DFT results

compound; space group; system; observed; method; remark; result
face-centered cubic copper; -; -; a = 3.61 Å (cubic); DFT (PBE); -; "mean distance to the closest neighbouring atom 2.561 Å; a-axis length 3.622 Å; average Cu-site bond length (12 nearest neighbors) 2.561 Å"
In2BAs3; P3m1; -; -; DFT (LDA); -; density of states N(E) averaged over approximately E_F ± 0.2 eV 0.069 states/eV per atom
orthorhombic Al1 In5 Sb6; Immm; -; -; PET-OMat-S (machine-learned potential); without LO-TO splitting; top zone-centre optical mode 206 cm⁻¹
hexagonal Hf1 Mo1 N2; P-6m2; -3% biaxial strain in the (0001) plane; -; PET-OMAD-S (machine-learned potential); without LO-TO splitting; top zone-centre optical mode 665 cm⁻¹